We ran r2SCAN on Au₃Pd₆Fe in P2₁/m, No. 11 and found that its mean Bader atomic volume of iron is 10.5 Å³, its mean Bader atomic volume of palladium is 15.4 Å³ and its mean Bader atomic volume of gold is 17.4 Å³.